Computed values

tetragonal Pd5Ag (#123) by r2SCAN+SOC => theoretical band gap 0.0 eV
cubic V6CuNi (#200) by GGA-PBEsol => frequency of the lowest Γ-point optical mode (negative values denote imaginary frequencies) 154.1 1/cm
MgY3C (Pm-3m), on the lattice of MgY3O by MACE-MPA-0 (machine-learned potential) (remark: without LO-TO splitting) => maximum zone-center phonon frequency (no LO-TO splitting) 289 1/cm
NiCo3GeSi3 (R3) by PET-OMat-S (machine-learned potential) => frequency of the lowest Γ-point optical mode (negative values denote imaginary frequencies) 156.4 1/cm
orthorhombic Sr2GaSn (#38) by r²SCAN => a-axis lattice constant 4.501 Å, lattice parameter b 4.861 Å, lattice parameter c 12.08 Å, density 4.569 g cm⁻³, mean distance to the closest neighbouring atom 3.116 Å
orthorhombic La3PAs2 (#71) by r²SCAN (remark: without LO-TO splitting) => maximum zone-center phonon frequency (no LO-TO splitting) 223 1/cm
cubic RuNi3Si8 (#221) by WC => D(E) averaged from about 0.4 eV below to about 0.4 eV above EF 0.242 states/eV per atom
rhombohedral Na3WO3F3 (#146) by GGA-PBEsol => Voigt–Reuss–Hill shear modulus 25.10 GPa, isotropic Young's modulus in the Voigt–Reuss–Hill (VRH) scheme 63.93 GPa, C11 88.18 GPa, C12 35.61 GPa, C13 28.79 GPa